1. sp²-bonded amorphous BN, one N2 molecule, most stable site in a single supercell, center 3.06 Å from the nearest unperturbed host atom, shortest guest–host distance d(N–N) = 3.09 Å: r2SCAN on r2SCAN+rVV10 geometries (remark: not checked against measurements; the glass is a bond-switching model; for the intact gas, which may also react with the glass) incorporation energy relative to the isolated gas species (negative if bound) -0.04 eV
2. Ir(111), with a quarter layer of O in fcc hollows (2×2), C atom (bonded to 2 H and C, and to Ir of the surface; one of 2 alike) of intact adsorbed C2H4, coverage 0.98 per nm²: RPBE ΔSCF on r2SCAN+rVV10 geometries C 1s binding energy (referenced to the Fermi level, calibrated to one measured line) 283.63 eV
3. an isolated pair of neutral Al and Ga atoms, lowest electronic state found, relative to the separate atoms: scalar-relativistic LDA (remark: not checked against measurements) interatomic potential at 0.5 Å 789.8 eV, interatomic potential at 0.6 Å 463.7 eV, interatomic potential at 0.7 Å 272.2 eV, interatomic potential at 0.8 Å 160.0 eV, interatomic potential at 0.9 Å 97.07 eV, interatomic potential at 1 Å 61.51 eV
4. amorphous SiO2 with 4.1 OH per nm², reaction [C6H14Si]H* + RuO4 → [C6H14Si]ORuO2(OH)* at a full inhibitor layer of butyl(dimethylamino)dimethylsilane (bound by SiMe2(nBu)(NMe2) + H* → SiC6H15* + C2H7N; 2.1 per nm²), 1.45 nm² cell: r2SCAN+rVV10 (remark: not checked against measurements; one patch of a glass that a learned potential made; the slab has a lower form) saddle-point energy relative to the isolated reactants 0.49 eV, activation barrier relative to the adsorbed state 1.09 eV, ΔE_rxn (separated reactants → adsorbed products) -1.21 eV
5. InN (indium nitride) [P63mc], H interstitial at the (10-10) IDB* inversion domain boundary, charge state +1: HSE06 on r2SCAN geometries (remark: not checked against measurements) E_seg at the most favorable fault site, negative for attraction to the fault -0.420 eV
6. the reaction Ti(CH3CH(CH3)O)3* → Ti(CH3CH(CH3)O)2* + CH3CH(CH3)O* on Si-terminated C49-TiSi2(021) (axes a < c < b): rev-vdW-DF2 (remark: this method missed its lab check) energy barrier for the surface reaction from the adsorbed initial state 0.46 eV
7. gaseous SiF3(OEt), name: ethoxytrifluorosilane: ωB97M-V//ωB97X-D3(BJ) (remark: the ion is at best metastable) Si-centred 3s character of the orbital holding the additional electron in the structurally relaxed anion 31 %, Si-centred 3p character of the orbital holding the additional electron in the structurally relaxed anion 27 %, F-centred 2p character of the orbital holding the additional electron in the structurally relaxed anion 12 %, O-centred 2p character of the orbital holding the additional electron in the structurally relaxed anion 11 %, share of the attached electron's orbital in the relaxed anion not accounted for by the isolated atoms' occupied shells 13 %, √⟨r²⟩ of the excess-electron orbital at the anion's equilibrium structure 1.8 Å
8. freestanding ZrO2 membrane with (111) faces and 10 cation layers, derived from the polar oIII polymorph (Pca2_1), 4 adsorbed H2O per face in a 46 Å² cell, negative face given 1 H⁺ taken from the positive face, polar direction c: r2SCAN+rVV10 (remark: not checked against measurements) average cation Bader charge in cation layer 1 (counted from the positive polar surface) 2.68 e, average cation Bader charge in cation layer 2 (counted from the positive polar surface) 2.68 e, average cation Bader charge in cation layer 3 (counted from the positive polar surface) 2.68 e, average cation Bader charge in cation layer 4 (counted from the positive polar surface) 2.68 e, average cation Bader charge in cation layer 5 (counted from the positive polar surface) 2.68 e, average cation Bader charge in cation layer 6 (counted from the positive polar surface) 2.68 e
9. ligand-transfer intermediate in the gas-phase reaction Ir(CH2CHCH2)(CO)3 + AlH3 → IrH(CO)3 + AlH2(CH2CHCH2), off-pathway species, S = 0, with both reactant-side and product-side bonds: ωB97M-V//ωB97X-D3(BJ) (remark: not checked against measurements) H_rel (298 K, separated reactants as zero) -101.2 kJ mol⁻¹
10. the gas-phase ion-pair formation e⁻ + TeMe(vinyl) → Te(vinyl)⁻ + CH3⁺ + e⁻: PBE0-D3(BJ)//ωB97X-D3(BJ) (remark: not checked against measurements) thermochemical reaction threshold ΔE(0 K) 10.31 eV
11. Cu (copper) [Fm-3m], suspended (110)-oriented film, 0.76 nm in thickness,, 6-atomic-layer-thick film: RPBE on rescaled r2SCAN geometries (remark: not checked against measurements) energy ΔE above the bulk crystalline phase (T = 0 K) 0.261 eV atom⁻¹, excess energy per unit nominal surface area at 0 K 1.31 J m-2
12. gaseous Ru(O)H, name: hydridooxoruthenium: B2GP-PLYP-D3(BJ)//ωB97X-D3(BJ) (remark: not checked against measurements) first vertical ionization energy 9.14 eV